DFT results

With transition-state theory on HSE06-D3(BJ)//r2SCAN+rVV10, we obtain for the reaction Si-H* + Hf(NEtMe)4 → Si-Hf(NEtMe)3* + HNEtMe (ligand exchange on a hydrogen-ended surface) on H-terminated Si(111) with one H per top-layer Si atom (A = 1.15 nm² per surface cell) (remark: not checked against measurements; crowded by its periodic images; the products lie above the transition state) a log10(k/s⁻¹) from the adsorbed state at 100 °C of 4.9, a log10(k/s⁻¹) from the adsorbed state at 200 °C of 6.6, a log10(k/s⁻¹) from the adsorbed state at 300 °C of 7.7 and a log10(k/s⁻¹) from the adsorbed state at 400 °C of 8.5. With transition-state theory on r2SCAN+rVV10, we obtain for the reaction O-SiH2I* + H2O + H2O → O-SiH2(OH)* + HI + H2O (co-reactant's ligand exchange; following O-H* + SiH2I2 → O-SiH2I* + HI; the grafted Si is bonded to one O of the surface) on hydroxylated (101) surface of α-cristobalite SiO2, 4.9 OH nm⁻², all single silanols (A = 1.63 nm² per surface cell) (remark: this method missed its lab check on barriers; a higher saddle may lie on the way; the products lie above the transition state) a log10 of the rate constant in s⁻¹ from an intermediate at 100 °C of 5.4, a log10 of the rate constant in s⁻¹ from an intermediate at 200 °C of 7.2, a log10 of the rate constant in s⁻¹ from an intermediate at 300 °C of 8.4 and a log10 of the rate constant in s⁻¹ from an intermediate at 400 °C of 9.3. Calculations on the reaction SiHCl(g) + H* → SiH2Cl* (insertion in a surface bond) at a surface Ge atom next to Ge on H-covered Si(001)-2×1 (A = 2.36 nm² per surface cell) with transition-state theory on HSE06-D3(BJ)//r2SCAN+rVV10 (remark: not checked against measurements; a lower path may exist) yield a log10(k/s⁻¹) from the adsorbed state at 400 °C of 11.5, a log10(k/s⁻¹) from the adsorbed state at 600 °C of 12.0, a log10(k/s⁻¹) from the adsorbed state at 800 °C of 12.3 and a log10(k/s⁻¹) from the adsorbed state at 1000 °C of 12.4.